Computed values

PdCa15S16 in Im-3m, no. 229 was studied in r2SCAN, where its ρ_calc equals 2.79 g/cm³, its decomposition energy (negative if stable) equals 54 meV per atom and its cohesive energy (E_coh) equals 4.86 eV per atom.
Co2SrGe2 in I4/mmm, no. 139 was studied in r²SCAN+rVV10, where its ρ_calc equals 6.61 g/cm³, its decomposition energy (negative if stable) equals -17 meV per atom, its cohesive energy (E_coh) equals 4.38 eV per atom and its density of states at the Fermi level equals 0.29 per eV per atom.
ThCr2Si2-type Co2SrSi2 was studied in r²SCAN+rVV10, where its ρ_calc equals 5.34 g/cm³, its decomposition energy (negative if stable) equals -9 meV per atom, its cohesive energy (E_coh) equals 4.78 eV per atom and its density of states at the Fermi level equals 0.32 per eV per atom.
Within r2SCAN, Ga27BiAs26 in F-43m is found to have a ρ_calc of 5.39 g/cm³, a decomposition energy (negative if stable) of 10 meV per atom and a cohesive energy (E_coh) of 3.27 eV per atom.
Within r2SCAN, Cu26Mg in Fm-3m, no. 225 is found to have a ρ_calc of 8.87 g/cm³, a decomposition energy (negative if stable) of 18 meV per atom, a cohesive energy (E_coh) of 3.81 eV per atom and a density of states at the Fermi level of 0.29 per eV per atom.
Os3ScB4 in Cmcm, no. 63 was studied in r²SCAN+rVV10, where its ρ_calc equals 12.89 g/cm³, its decomposition energy (negative if stable) equals 34 meV per atom, its cohesive energy (E_coh) equals 7.40 eV per atom and its density of states at the Fermi level equals 0.19 per eV per atom.
Within r²SCAN+rVV10, SnLa2Te in P4/mmm, no. 123 is found to have a ρ_calc of 6.29 g/cm³, a decomposition energy (negative if stable) of 12 meV per atom, a cohesive energy (E_coh) of 5.04 eV per atom and a density of states at the Fermi level of 0.27 per eV per atom.
AlAuSc in P-62c, no. 190 was studied in r2SCAN, where its ρ_calc equals 8.09 g/cm³, its decomposition energy (negative if stable) equals -94 meV per atom, its cohesive energy (E_coh) equals 4.51 eV per atom and its density of states at the Fermi level equals 0.40 per eV per atom.
Within r²SCAN+rVV10, beta-molybdenum diboride in R-3m, no. 166 is found to have a ρ_calc of 7.16 g/cm³, a decomposition energy (negative if stable) of -55 meV per atom, a cohesive energy (E_coh) of 6.63 eV per atom and a density of states at the Fermi level of 0.31 per eV per atom. As measured, it has a density of 7.12 g/cm³ (rhomb). As measured, MoB2 (phase not stated) has a cohesive energy of 446.1 kcal/mol (derived from formation enthalpy at 298 K).
Within r2SCAN, ScAu4 in I4/m is found to have a ρ_calc of 15.62 g/cm³, a decomposition energy (negative if stable) of -37 meV per atom, a cohesive energy (E_coh) of 4.13 eV per atom and a density of states at the Fermi level of 0.29 per eV per atom.
Within r2SCAN, Mg2YSi2 in P4/mmm, no. 123 is found to have a ρ_calc of 3.19 g/cm³, a cohesive energy (E_coh) of 3.80 eV per atom and a density of states at the Fermi level of 0.312 per eV per atom.
Mg2YGe2 in P4/mmm, no. 123 was studied in r2SCAN, where its ρ_calc equals 4.49 g/cm³, its cohesive energy (E_coh) equals 3.57 eV per atom and its density of states at the Fermi level equals 0.314 per eV per atom.
Within r²SCAN+rVV10, PbTi3B in Pm-3m, no. 221 is found to have a ρ_calc of 7.43 g/cm³, a decomposition energy (negative if stable) of 46 meV per atom, a cohesive energy (E_coh) of 5.25 eV per atom and a density of states at the Fermi level of 0.71 per eV per atom.
Within PBEsol, Cu26Y in Fm-3m, no. 225 is found to have a ρ_calc of 9.01 g/cm³ and a density of states at the Fermi level of 0.29 per eV per atom.